First-principles data

We ran r2SCAN on the (11-20) surface of La2Pt2SbP (P3m1) (4.4 Å film) and found that its ionisation energy is 3.37 eV.
When the MgBe2Te3(010) surface (Cc) (slab thickness = 6.3 Å) is calculated with HISS, the ionisation energy is 6.03 eV.